Computed values

| Compound | Symmetry | System | Method | Result |
|---|---|---|---|---|
| InAg₂SbSe₄ | Fmmm | - | HSE06 | density of states within about 0.4 eV of the Fermi energy 0.320 states/eV per atom |
| Co₂Pd₃ | Cmmm | parallel magnetic moments | PBEsol+SOC | density of states within about 0.4 eV of the Fermi energy 1.076 states/eV per atom; largest atomic spin magnetic moment 1.914 Bohr magnetons; maximum absolute m_orb over all atomic sites 0.055 Bohr magnetons |
| InNi₂Cu₂Lu | P4̄m2 | - | mBEEF | density of states within about 0.4 eV of the Fermi energy 0.599 states/eV per atom |
| Cu₄W₃NbTi₄ | P1̄ | at 5 GPa | HSE06 | density of states within about 0.4 eV of the Fermi energy 0.494 states/eV per atom |
| CrNb₂Ta₃C₆ | P3m1 | -4.5% uniaxial deformation along [11̄00], cell otherwise fixed | MS-PBEl | density of states within about 0.4 eV of the Fermi energy 0.314 states/eV per atom; spin polarization around the Fermi energy 4.79 %; largest atomic spin magnetic moment 2.094 Bohr magnetons |
| Cu₅Pt₄Co₃ | P3m1 | +1.5% uniaxial deformation along [112̄0], cell otherwise fixed | r2SCAN | density of states within about 0.4 eV of the Fermi energy 0.665 states/eV per atom; spin polarization around the Fermi energy -30.90 %; largest atomic spin magnetic moment 2.111 Bohr magnetons; strain energy per atom 3.217 meV/atom; uniaxial stress (+ tensile, − compressive) 4.997 GPa |
| Re₂Ti₂S₃Te₅ | P3m1 | - | HSE06 | density of states within about 0.4 eV of the Fermi energy 0.311 states/eV per atom; spin polarization around the Fermi energy 35.74 % |
| Li₈AuCu | I4₁/a | +1% biaxial (001) strain at constant perpendicular cell length | r2SCAN | density of states within about 0.4 eV of the Fermi energy 0.346 states/eV per atom |